DFT results

With LAK ΔSCF on r2SCAN geometries, we obtain for the mean line of the regular Ru atoms inside the electrode in a stack of amorphous SiO2 film with Ru(0001) top and bottom electrodes and 1.1 × 10¹⁴ cm⁻² of extra oxygen (remark: one small model of the interface) a Ru 3d binding energy relative to gas-phase RuO4 (solid referenced to the Fermi level, gas to the vacuum level) of -15.22 eV.